DFT results

crystal	space group	system	theory	remark	result
Pt₂NiPdSi₂	#115	-	r2SCAN	-	D(E) averaged from about 0.4 eV below to about 0.4 eV above EF 0.171 states/eV per atom; maximum zone-centre vibrational frequency of the computational cell 462.5 cm-1; E_mix (ref. PtNiSi and PtPdSi, both P4/nmm) 21.18 meV atom⁻¹
Ni₃Ag	#221	keeping the Ni₃In lattice	r²SCAN+SOC	-	D(E) averaged from about 0.2 eV below to about 0.2 eV above EF 1.047 states/eV per atom; largest single-site spin moment (m_max) 0.635 μB; largest orbital moment magnitude on any atom 0.061 μB
calcium hexafluoroplumbate (CaPbF₆)	#225	at 4 GPa	BLYP	without LO-TO splitting	highest phonon wavenumber at q = 0 (without LO–TO splitting) 582 cm-1
Y₂InP	#166	-	PBEsol	doubtful: the average over energy may be far from the value at the Fermi level itself, and can even change the other way	D(E) averaged from about 0.2 eV below to about 0.2 eV above EF 0.507 states/eV per atom
Ti₄TaRu₃Al₂	#99	-	PBEsol	-	theoretical band gap 0.00 eV
MnFe₂Si	#225	-0.75% [001] uniaxial strain	AM05	-	D(E) averaged from about 0.2 eV below to about 0.2 eV above EF 0.995 states/eV per atom; mean magnitude of the group velocity on the Fermi surface 1.332 10⁵ m/s; spin polarisation near the Fermi level 97.44 %; largest single-site spin moment (m_max) 2.447 μB; strain energy Es 0.121 meV atom⁻¹; uniaxial tensile stress (negative in compression) -0.722 GPa
InGaAl₃P₅	#44	biaxial ε∥ = -1%, (001) plane	r2SCAN	-	cell volume per atom 21.2 Å³ per atom
Cs₂LiInCl₆	#164	-0.75% [11̄00] uniaxial strain	PBEsol	-	theoretical band gap 3.58 eV
GaAlTe₂Se	#36	-	HSE06+D3(BJ)	-	E_form -0.56 eV atom⁻¹
Ti₂AgCuAl₂	#187	-	r2SCAN	-	E_form -0.23 eV atom⁻¹
zirconium molybdate (ZrMo₂O₈)	#12	strained +2.25% in shear between [100] and [010]	LDA	-	theoretical band gap 2.89 eV
AgGaTe₂O₈	#12	-	r2SCAN	-	ρ_calc 5.447 g/cc; nearest-neighbor distance averaged over all atoms 1.879 Å; a-axis lattice constant 8.303 Å; length of lattice vector b 5.716 Å; unit-cell parameter c 7.214 Å; β (conventional cell) 92.78 degrees